First-principles data

We ran r2SCAN+rVV10 on the etch step (*Ge)GeHF2 + HF(g) + H2O(g) → *GeH + GeHF3(g) + H2O(g) (HF breaking the last Ge-Ge back bond, with H2O as the proton's relay) on Ge(111), with one H on each top Ge atom (1.25 nm² cell) (remark: this method missed its lab check on barriers; a lower path may exist) and found that its activation energy from the adsorbed state is 1.66 eV, its transition-state energy relative to the separated reactants is 0.63 eV and its reverse activation barrier with respect to the adsorbed final state is 0.99 eV.
We ran HSE06-D3(BJ)//r2SCAN+rVV10 with a CCSD(T) cluster correction on the reaction O-AlCl2* + N2H4 → O-AlCl(NHNH2)* + HCl (co-reactant's ligand exchange; following O-H* + AlCl3 → O-AlCl2* + HCl; the grafted Al is bonded to one O and one OH of the surface) on low-cristobalite SiO2(101) carrying 4.9 single (Q³) SiOH groups per 100 Å² (periodic cell with a 1.63 nm² cross section) (remark: r2SCAN+rVV10 missed its lab check on barriers; the products lie above the transition state; the saddle covers only part of the step) and found that its activation energy from the adsorbed state is 1.53 eV, its transition-state energy relative to the separated reactants is 0.33 eV and its largest energy rise from any state to any later state along the reaction coordinate, including product desorption is 1.84 eV.
When the etch step H(g) → H (on its neighbour Si), with the surface's Si-Si parted (the first reaction of H• near the Si-Si back bond of (*Ge)(*GeCl)(*Si)SiCl) on Si0.5Ge0.5(100)-(2×1), with one Cl on each dimer atom (lateral cell area of 1.22 nm²) is calculated with rev-vdW-DF2//r2SCAN+rVV10 (remark: r2SCAN+rVV10 missed its lab check on barriers; a lower path may exist; another bond may react more easily; one random arrangement of the alloy; semilocal DFT tends to lower or remove radicals' barriers; the saddle may be that of another motion), the activation energy from the adsorbed state is 0.03 eV, the transition-state energy relative to the separated reactants is -0.04 eV, the reverse reaction barrier is 1.08 eV and the Ea,overall (largest rise from any state to a later one) is 0.03 eV.